{"formula": "hexagonal 4H-SiC(0001) with one OH per top-layer Si", "case": "ordered monolayer of the silanetriol C7H10O3Si (O-H* + R-Si(OH)3 → O-Si(OH)2R* + H2O, R = benzyl), surface density 3.49 molecules per nm², 2 in each cell", "xc": "rev-vdW-DF2", "remark": "not checked against measurements; on the hexagonally stacked one of this polytype's two terraces; the silanes aren't cross-linked", "SAM formation energy per molecule vs the unfunctionalized surface and gas-phase precursor (negative if exothermic) [eV]": -0.80, "ΔE_rxn per unit area (vs uncoated surface + gas, negative if exothermic) [eV/nm²]": -2.8}
{"formula": "unmodified WO3(001) in the monoclinic phase", "case": "ordered monolayer of the phosphonic acid C11H26NO3P (R-PO(OH)2 → RPO3H* + H*, R = 11-aminoundecyl, H* on a surface anion), surface density 3.69 molecules per nm², 2 in each cell", "xc": "rev-vdW-DF2", "remark": "not checked against measurements; protons moved, so the layer isn't quite the equation's product", "SAM formation energy per molecule vs the unfunctionalized surface and gas-phase precursor (negative if exothermic) [eV]": -2.80, "ΔE_rxn per unit area (vs uncoated surface + gas, negative if exothermic) [eV/nm²]": -10.3}
{"formula": "Si(110):H (1 H per topmost Si)", "case": "ordered monolayer of the alkyne C20H38 (Si-H* + R-C≡CH → Si-CH=CHR*, R = octadecyl), surface density 3.19 molecules per nm², 2 in each cell", "xc": "optB88-vdW on rev-vdW-DF2 geometries", "remark": "not checked against measurements", "SAM formation energy per molecule vs the unfunctionalized surface and gas-phase precursor (negative if exothermic) [eV]": -4.11}
{"formula": "pristine GaN(10-10)", "case": "ordered monolayer of the phosphonic acid C11H25O4P (R-PO(OH)2 → RPO3H* + H*, R = 11-hydroxyundecyl, H* on a surface anion), surface density 3.04 molecules per nm², 1 in each cell", "xc": "r²SCAN+rVV10 on rev-vdW-DF2 geometries", "remark": "not checked against measurements; protons moved, so the layer isn't quite the equation's product", "SAM formation energy per molecule vs the unfunctionalized surface and gas-phase precursor (negative if exothermic) [eV]": -6.47}
{"formula": "unmodified molybdenum (110)", "case": "ordered monolayer of the phosphonic acid C7H9O3P (R-PO(OH)2 → RPO3H* + ½ H2, R = benzyl), surface density 3.58 molecules per nm², 1 in each cell", "xc": "BEEF-vdW on rev-vdW-DF2 geometries", "remark": "not checked against measurements", "SAM formation energy per molecule vs the unfunctionalized surface and gas-phase precursor (negative if exothermic) [eV]": -2.40, "work function Φ of the uncoated substrate [eV]": 4.79}
{"formula": "unmodified ruthenium (0001)", "case": "ordered monolayer of the phosphonic acid C7H9O3P (R-PO(OH)2 → RPO3H* + ½ H2, R = benzyl), surface density 3.17 molecules per nm², 1 in each cell", "xc": "rev-vdW-DF2", "remark": "not checked against measurements", "SAM formation energy per molecule vs the unfunctionalized surface and gas-phase precursor (negative if exothermic) [eV]": -2.45, "ΔE_rxn per unit area (vs uncoated surface + gas, negative if exothermic) [eV/nm²]": -7.8, "work function Φ of the uncoated substrate [eV]": 5.38}
{"formula": "pristine ZrN(100)", "case": "ordered monolayer of the thiol C6H6S (R-SH → RS* + ½ H2, R = phenyl), surface density 4.77 molecules per nm², 2 in each cell", "xc": "r²SCAN+rVV10 on rev-vdW-DF2 geometries", "remark": "not checked against measurements", "SAM formation energy per molecule vs the unfunctionalized surface and gas-phase precursor (negative if exothermic) [eV]": -2.25, "work function Φ of the uncoated substrate [eV]": 2.31}
{"formula": "pristine TiN(100)", "case": "ordered monolayer of the alcohol C4H10O (R-OH → RO* + ½ H2, R = butyl), surface density 3.74 molecules per nm², 1 in each cell", "xc": "BEEF-vdW on rev-vdW-DF2 geometries", "remark": "not checked against measurements", "SAM formation energy per molecule vs the unfunctionalized surface and gas-phase precursor (negative if exothermic) [eV]": -1.32, "work function Φ of the uncoated substrate [eV]": 3.15}
{"formula": "bare Ag(111)", "case": "ordered monolayer of the carboxylic acid C12H22O2 (R-COOH → RCOO* + ½ H2, R = undec-10-enyl), 3.97 molecules per nm², 2 per cell", "xc": "r²SCAN+rVV10 on rev-vdW-DF2 geometries", "remark": "not checked against measurements", "SAM formation energy per molecule vs the unfunctionalized surface and gas-phase precursor (negative if exothermic) [eV]": -1.29, "work function Φ of the uncoated substrate [eV]": 4.55}
{"formula": "α-quartz SiO2(0001) surface with a geminal silanol density of 9.7 nm⁻²", "case": "ordered monolayer of the aminosilane C10H12F5NSi (O-H* + R-SiMe2(NMe2) → O-SiMe2R* + HNMe2, R = pentafluorophenyl), surface density 1.95 molecules per nm², 2 in each cell", "xc": "r²SCAN+rVV10 on rev-vdW-DF2 geometries", "remark": "not checked against measurements", "SAM formation energy per molecule vs the unfunctionalized surface and gas-phase precursor (negative if exothermic) [eV]": -0.96}
{"formula": "pristine (0001) surface of hexagonal La2O3", "case": "ordered monolayer of the thiol C10H5F17S (R-SH → RS* + H*, R = 1H,1H,2H,2H-perfluorodecyl, H* on a surface anion), surface density 2.49 molecules per nm², 1 in each cell", "xc": "r²SCAN+rVV10 on rev-vdW-DF2 geometries", "remark": "not checked against measurements; includes a rearrangement of the surface", "SAM formation energy per molecule vs the unfunctionalized surface and gas-phase precursor (negative if exothermic) [eV]": -2.08}
{"formula": "bare RuAl(110)", "case": "ordered monolayer of the thiol C18H38S (R-SH → RS* + ½ H2, R = octadecyl), 3.19 molecules per nm², 2 per cell", "xc": "rev-vdW-DF2", "remark": "not checked against measurements; r2SCAN+rVV10's magnetism here may be an artefact", "SAM formation energy per molecule vs the unfunctionalized surface and gas-phase precursor (negative if exothermic) [eV]": -3.60, "ΔE_rxn per unit area (vs uncoated surface + gas, negative if exothermic) [eV/nm²]": -11.5, "work function Φ of the uncoated substrate [eV]": 4.96}
{"formula": "unmodified palladium (111)", "case": "ordered monolayer of the amine C10H6F17N (R-NH2 → RNH2*, R = 1H,1H,2H,2H-perfluorodecyl), surface density 2.54 molecules per nm², 1 in each cell", "xc": "optB88-vdW on rev-vdW-DF2 geometries", "remark": "not checked against measurements; r2SCAN+rVV10's magnetism here may be an artefact", "SAM formation energy per molecule vs the unfunctionalized surface and gas-phase precursor (negative if exothermic) [eV]": -2.23}
{"formula": "unmodified tantalum (110)", "case": "ordered monolayer of the phosphonic acid C8H19O3P (R-PO(OH)2 → RPO3* + H2, R = octyl), surface density 5.21 molecules per nm², 2 in each cell", "xc": "rev-vdW-DF2", "remark": "not checked against measurements", "SAM formation energy per molecule vs the unfunctionalized surface and gas-phase precursor (negative if exothermic) [eV]": -4.11, "ΔE_rxn per unit area (vs uncoated surface + gas, negative if exothermic) [eV/nm²]": -21.4, "work function Φ of the uncoated substrate [eV]": 5.06}
{"formula": "unmodified gold (111)", "case": "ordered monolayer of the thiol C11H24OS (R-SH → RS* + ½ H2, R = 11-hydroxyundecyl), surface density 4.58 molecules per nm², 1 in each cell", "xc": "optB88-vdW on rev-vdW-DF2 geometries", "remark": "not checked against measurements; without the metal adatoms that real thiolates bind; without the herringbone reconstruction", "SAM formation energy per molecule vs the unfunctionalized surface and gas-phase precursor (negative if exothermic) [eV]": -1.87}
{"formula": "pristine (110) surface of rutile SnO2", "case": "ordered monolayer of the phosphonic acid C11H25O3P (R-PO(OH)2 → RPO3H* + H*, R = undecyl, H* on a surface anion), surface density 4.66 molecules per nm², 2 in each cell", "xc": "optB88-vdW on rev-vdW-DF2 geometries", "remark": "not checked against measurements; sensitive to the slab's thickness; not every molecule is bonded to the surface; a proton has passed between the heads, so the equation gives their average form", "SAM formation energy per molecule vs the unfunctionalized surface and gas-phase precursor (negative if exothermic) [eV]": -3.89}
{"formula": "bare CoSi2(111), ending in a Si-Co-Si trilayer", "case": "ordered monolayer of the thiol C6H6S (R-SH → RS* + ½ H2, R = phenyl), surface density 4.1 molecules per nm², 2 in each cell", "xc": "r²SCAN+rVV10 on rev-vdW-DF2 geometries", "remark": "not checked against measurements", "SAM formation energy per molecule vs the unfunctionalized surface and gas-phase precursor (negative if exothermic) [eV]": -1.64, "work function Φ of the uncoated substrate [eV]": 5.34}
{"formula": "unmodified cobalt (0001)", "case": "ordered monolayer of the phosphonic acid C6H6F9O3P (R-PO(OH)2 → RPO3H* + ½ H2, R = 1H,1H,2H,2H-perfluorohexyl), surface density 2.72 molecules per nm², 1 in each cell", "xc": "rev-vdW-DF2", "remark": "not checked against measurements", "SAM formation energy per molecule vs the unfunctionalized surface and gas-phase precursor (negative if exothermic) [eV]": -1.82, "ΔE_rxn per unit area (vs uncoated surface + gas, negative if exothermic) [eV/nm²]": -5.0, "work function Φ of the uncoated substrate [eV]": 5.23}
{"formula": "unmodified rhodium (111)", "case": "ordered monolayer of the carboxylic acid C7H6O2 (R-COOH → RCOO* + ½ H2, R = phenyl), surface density 4.02 molecules per nm², 2 in each cell", "xc": "optB88-vdW on rev-vdW-DF2 geometries", "remark": "not checked against measurements", "SAM formation energy per molecule vs the unfunctionalized surface and gas-phase precursor (negative if exothermic) [eV]": -1.41}
{"formula": "unmodified nickel (111)", "case": "ordered monolayer of the thiol C11H22S (R-SH → RS* + ½ H2, R = undec-10-enyl), surface density 3.85 molecules per nm², 1 in each cell", "xc": "BEEF-vdW on rev-vdW-DF2 geometries", "remark": "not checked against measurements", "SAM formation energy per molecule vs the unfunctionalized surface and gas-phase precursor (negative if exothermic) [eV]": -1.65, "work function Φ of the uncoated substrate [eV]": 5.28}
{"formula": "unmodified aluminum (111)", "case": "ordered monolayer of the phosphonic acid C2H7O3P (R-PO(OH)2 → RPO3H* + ½ H2, R = ethyl), surface density 4.84 molecules per nm², 1 in each cell", "xc": "optB88-vdW on rev-vdW-DF2 geometries", "remark": "not checked against measurements; a thicker slab binds a little more weakly", "SAM formation energy per molecule vs the unfunctionalized surface and gas-phase precursor (negative if exothermic) [eV]": -2.75}
{"formula": "unmodified platinum (111)", "case": "ordered monolayer of the phosphonic acid C11H26NO3P (R-PO(OH)2 → RPO3H* + ½ H2, R = 11-aminoundecyl), surface density 3.75 molecules per nm², 1 in each cell", "xc": "rev-vdW-DF2", "remark": "not checked against measurements", "SAM formation energy per molecule vs the unfunctionalized surface and gas-phase precursor (negative if exothermic) [eV]": -1.79, "ΔE_rxn per unit area (vs uncoated surface + gas, negative if exothermic) [eV/nm²]": -6.7, "work function Φ of the uncoated substrate [eV]": 5.99}
{"formula": "hydroxylated monoclinic HfO2(-111) with terminal and bridging OH densities of 2.3 and 2.3 nm⁻² respectively", "case": "ordered monolayer of the silanetriol C4H12O3Si (O-H* + R-Si(OH)3 → O-Si(OH)2R* + H2O, R = butyl), surface density 4.58 molecules per nm², 2 in each cell", "xc": "rev-vdW-DF2", "remark": "not checked against measurements; the silanes aren't cross-linked", "SAM formation energy per molecule vs the unfunctionalized surface and gas-phase precursor (negative if exothermic) [eV]": -1.37, "ΔE_rxn per unit area (vs uncoated surface + gas, negative if exothermic) [eV/nm²]": -6.3}
{"formula": "pristine (110) surface of rutile TiO2", "case": "ordered monolayer of the carboxylic acid C11H5F17O2 (R-COOH → RCOO* + H*, R = 1H,1H,2H,2H-perfluorodecyl, H* on a surface anion), surface density 2.09 molecules per nm², 2 in each cell", "xc": "optB88-vdW on rev-vdW-DF2 geometries", "remark": "not checked against measurements; sensitive to the slab's thickness", "SAM formation energy per molecule vs the unfunctionalized surface and gas-phase precursor (negative if exothermic) [eV]": -2.99}